| compound | space group | case | theory | remark | result |
|---|---|---|---|---|---|
| α-Al2O3 | R-3c | Re on Al's site, charge +2, spin 1, about C1 symmetry, nucleus: Al with 6 O at 1.84 to 1.96 Å, 3.33 Å from the atom with the most spin, the lower in axial coupling's size of 2 such | HSE06 | - | e²qQ/h of ²⁷Al -1.62 MHz; nuclear quadrupole coupling asymmetry η 0.71; N↑ − N↓ in the atom's Voronoi cell 0.005 electrons; s-projected spin magnetization within the atom's PAW sphere 0.002 electrons; p-orbital spin population in the atom's PAW sphere 0.002 electrons; integrated d spin density inside the atomic PAW sphere 0.001 electrons |
| wurtzite AlN | - | Mg_Al–Si_Al, charge +1, spin 1/2, about C1 symmetry, nucleus: Al with 4 N at 1.89 to 1.90 Å, 2.87 Å from the atom with the most spin | DD-PBE0 on HSE06 geometries | the sign means little, as η is near 1 | e²qQ/h of ²⁷Al 1.06 MHz |